r2SCAN+rVV10 gives Sn (100) on top of B-terminated aluminium diboride-type TaB2 (0001) a work of separation of 1.49 J/m², a contact angle of 0 degrees and a spacing of 2.42 Å.
DFT (r2SCAN) gives the TiZn2/β-Ga2O3 (-201) metal-semiconductor junction an interface energy of -2.14 J/m².
DFT (r2SCAN) gives the crystalline W3Cr/Al2O3 interface, with 4.5 O/nm² at the interface (remark: a learned potential made the glass) a work function of the parted electrode of 5.154 eV and a unrelaxed work of separation of 2.026 J/m².
r2SCAN+rVV10 gives monolayer ZrSe2 on Al(111) a unrelaxed work of separation of 0.609 J/m², a spacing of 2.776 Å, a work function of the contact of 4.058 eV and a change of vacuum level on adding the sheet of 0.984 eV.
r2SCAN+rVV10 gives cubic HfO2 (110) (distorted by relaxation) on a cubic NiAl (110) substrate (remark: it rests on a soft mode; this method missed its lab check) a static permittivity of the film along the normal of 30.8.
DFT (r2SCAN) gives the TaPd2/4H-SiC (000-1) metal-semiconductor junction an interface energy of 1.42 J/m².
DFT (r2SCAN) predicts that the largely disordered LuMo/Al2O3 interface, with 2 O/nm² at the interface (remark: a learned potential made the glass) has a work function of the parted electrode of 3.150 eV and a unrelaxed work of separation of 4.104 J/m².
r2SCAN+rVV10 with HSE06 band edges predicts that Cmc21 MoP2(010) on P42/nmc HfO2(001) (remark: this method failed a lab check: a barrier's change between two metals on one substrate) has an electron barrier of 1.50 eV and a hole barrier of 4.80 eV.
r2SCAN+rVV10 with HSE06 band edges gives hexagonal WSe2 (0001) on top of rhombohedral SrCN2 (01-12) a valence offset (film less substrate) of 0.26 eV and a conduction offset (film less substrate) of -2.73 eV.
r2SCAN+rVV10 predicts that Ca (111) on top of Al-terminated 312 MAX-type Ti3AlC2 (0001) has a work of separation of 1.64 J/m², a work of adhesion (at most twice the metal's surface energy) of 1.12 J/m², a contact angle of 0 degrees and a spacing of 2.50 Å.
r2SCAN+rVV10 with HSE06 band edges predicts that rhombohedral Ga2O3 (01-12) on top of hexagonal ZnO (10-10) has a valence offset (film less substrate) of -1.13 eV and a conduction offset (film less substrate) of 0.98 eV.
r2SCAN+rVV10 predicts that cubic C (110) on a rutile-type IrO2 (100) substrate, which rearranged (remark: this method missed its lab check) has a static permittivity of the film along the normal of 5.82.